Computed values

| formula | space group | theory | remark | mixing energy relative to LaLuCo$_2$Si$_2$ and GdLuCo$_2$Si$_2$ in the Imma structure [meV per atom] |
|---|---|---|---|---|
| orthorhombic LaGdLu$_2$Co$_4$Si$_4$ | Imm2, #44 | LDA+U | doubtful: it includes the strain energy of another functional's geometry | 6.661 |